ordered SiSe<sub>1.5</sub>S<sub>0.5</sub>, isolated sheet | DFT-PBE | mean distance to the nearest neighbour 2.227 Å | height between the outermost atoms 3.240 Å | lattice constant a 6.120 Å | lattice constant b 8.528 Å | mean distance from S to its 2 nearest neighbours 2.159 Å | mean distance from Se to its 2 nearest neighbours 2.302 Å
hexagonal pentatitanium trisilicide, Ge<sub>Si</sub> defect, on 1 of 12 sublattice sites | DFT-PBEsol | substitution energy 0.2 eV
CdV<sub>2</sub>O<sub>6</sub> (cadmium metavanadate) (C2/m), (010) facet, 5.4 Å thick layer | PBE+D2 | calculated smallest direct gap 2.702 eV
NaYF<sub>4</sub> (sodium yttrium fluoride) (R-3m), (11-20) facet, 3.8 Å thick layer | HSEsol | calculated smallest direct gap 8.460 eV